{"formula": "a-InGaZnO4 at a low density of 4.75 g/cm³", "case": "Zn atom (bonded to 4 O; 3.34 Å from the defect) at an O vacancy (charge +2; the missing O was bonded to 1 In, 1 Ga and 1 Zn; nearest metals Zn at 2.0 Å, In at 2.3 Å, Ga at 2.9 Å, Zn at 3.2 Å and Ga at 3.3 Å)", "xc": "LAK on r²SCAN geometries", "remark": "such values missed their lab check; a learned potential made the glass", "⁶⁷Zn quadrupolar coupling constant C_Q [MHz]": 23.8}
{"formula": "Si", "case": "substitutional Fe, charge +1, spin 3/2, about Cs symmetry, nucleus: Si with 3 Si at 2.35 Å and 1 Fe at 2.43 Å, 2.43 Å from the atom with the most spin", "xc": "DD-PBE0 on HSE06 geometries", "remark": "not fully relaxed; may be spin-contaminated; not a gapped ground state in this method; sensitive to the k-mesh; rough, as it's sensitive to the k-mesh; the isotropic part lacks core polarization", "²⁹Si Fermi contact term [MHz]": 31.5, "²⁹Si dipolar hyperfine coupling T (A∥ = a_iso + 2T) [MHz]": 6.54}
{"formula": "gaseous SbO2Br⁻", "case": "doublet, anion of: bromodioxoantimony", "xc": "ωB97X-D3(BJ)", "charge on the Sb atom from Hirshfeld population analysis (HPA) [e]": 0.38, "Hirshfeld partial charge on each oxygen atom [e]": -0.51, "charge on the Br atom from Hirshfeld population analysis (HPA) [e]": -0.35, "Hirshfeld spin population ρ_spin(Sb)": 0.30, "Hirshfeld spin on each O": 0.30, "Hirshfeld spin population ρ_spin(Br)": 0.09}
{"formula": "hexagonal SiC", "sg": "P63mc, No. 186", "case": "4H polytype, in shear on (0001) along [2-1-10], other stresses relaxed", "xc": "r2SCAN", "strain normal to the shear plane at 21% shear strain [%]": 0.6, "strain normal to the shear plane at 24.5% shear strain [%]": 0.7, "strain normal to the shear plane at 28% shear strain [%]": 0.7, "strain normal to the shear plane at 31.5% shear strain [%]": 0.7, "strain normal to the shear plane at 33.2% shear strain [%]": 0.6, "strain normal to the shear plane at 34.1% shear strain [%]": 0.6}